1. a-InGaZnO₄ obtained at a quenching rate of 270 K ps⁻¹, Ga atom (neighbours O at 1.85, 1.91, 1.96 and 2.06 Å; H at 1.67 Å; nearest metal Zn at 3.05 Å; 1.67 Å from the defect) at interstitial H (charge -1; as H on metal; nearest metals Ga at 1.7 Å, In at 2.3 Å, Ga at 2.5 Å, Ga at 2.6 Å and Zn at 3.1 Å): r²SCAN (remark: not checked against measurements; a learned potential made the glass; usually not the lowest form at this charge; without the cell's charged background, about 0.2 eV higher per unit of positive charge; with the core hole its sign may differ) initial-state contribution to the Ga 1s binding energy shift from the average over Ga atoms in the defect-free film -0.39 eV, initial-state Ga 1s core-level shift (CLS) from the same atom's binding energy in the pristine structure -0.42 eV